Simulation summary

At the LDA level, A-type Gd$_{2}$O$_{3}$ (+3.38% shear strain between [1-100] and [0001]) shows a highest spin magnetic moment among all atomic sites of 6.869 μB. At the WC level, HfO$_{7}$Si$_{2}$V [C2] shows a highest spin magnetic moment among all atomic sites of 2.491 μB. According to PBEsol, Co$_{2}$GeS$_{4}$ [I$\bar{4}$2m] (on the lattice of Mn2GeS4) has a highest spin magnetic moment among all atomic sites of 1.554 μB. At the PBEsol level, LiFeO6Cl [P312] shows a highest spin magnetic moment among all atomic sites of 1.558 μB. At the B3LYP level, NaVI3 [P63/mmc] (remark: not the ground state) shows a highest spin magnetic moment among all atomic sites of 2.821 μB. At the AM05 level, CaCoO$_{8}$S$_{2}$ [C2/m] shows a highest spin magnetic moment among all atomic sites of 2.502 μB. At the r2SCAN level, CsErS$_{2}$ [R$\bar{3}$m] (+2.4% biaxial strain in the (0001) plane) shows a highest spin magnetic moment among all atomic sites of 2.787 μB. At the r²SCAN+SOC level, Mg$_{3}$O$_{4}$V [P2/c] (-3.6% biaxial strain in the (100) plane) shows a highest spin magnetic moment among all atomic sites of 2.463 μB and a max. abs. orbital moment on a single atom of 0.020 μB.